We ran DFT-r2SCAN on a two-dimensional structure of Bi2Sb4Te6Se3 and found that its mixing energy relative to isostructural Bi2Sb4Te9 and Bi2Sb4Se9 sheets is 11.32 meV atom⁻¹.